DFT results

| Crystal | Space group | System | Functional | Remark | Result |
|---|---|---|---|---|---|
| alpha-Al2O3 | R-3c | C on Al's site next to a vacancy of O, charge +3, C1 symmetry, local vibrational mode: the highest of 3 | r2SCAN meta-GGA | its lab check passed, but had no case like this | harmonic isotope shift ν(¹³C) − ν(¹²C) for substitution of the defect C atom -42.9 cm-1; harmonic isotopic shift on replacing ¹⁶O with ¹⁸O at a site 1.29 Å from the defect's C -11.8 cm-1 |
| gas-phase reaction RuO4 + SiH(OSiH3)3 → RuH(O)3(OSi(OSiH3)3) | - | second reactant: a molecular model of a hydride; surface modeled: silica | transition-state theory with Eckart tunneling on PBE0-D3(BJ)//ωB97X-D3(BJ) | not checked against measurements | log10 of the bimolecular rate constant in cm³/(molecule·s) at 100 °C (high-pressure limit) -32.0; log10 of the bimolecular rate constant in cm³/(molecule·s) at 200 °C (high-pressure limit) -28.4; log10 of the bimolecular rate constant in cm³/(molecule·s) at 300 °C (high-pressure limit) -26.0; log10 of the bimolecular rate constant in cm³/(molecule·s) at 400 °C (high-pressure limit) -24.3 |